| Crystal | Space group | Case | Method | Result |
|---|---|---|---|---|
| rhombohedral Sc2AlCo3 | No. 166 | lattice fixed to that of Sc2FeCo3 | r2SCAN | single-crystal elastic constant C33 216.3 GPa; single-crystal elastic constant C44 41.10 GPa; Poisson's ratio from the Hill-averaged bulk and shear moduli 0.341; polycrystalline longitudinal sound velocity 6.191 km/s; S-wave velocity of the polycrystalline material 3.043 km/s; ΘD (elastic) 423.1 K |
| trigonal BaSrHg2P2 | No. 164 | - | LDA | electronic density of states near the Fermi level (within about 0.2 eV) 0.540 states/eV per atom; G_Hill 31.41 GPa; VRH Young's modulus 80.99 GPa; single-crystal elastic constant C11 120.3 GPa; single-crystal elastic constant C12 41.57 GPa; single-crystal elastic constant C13 50.41 GPa |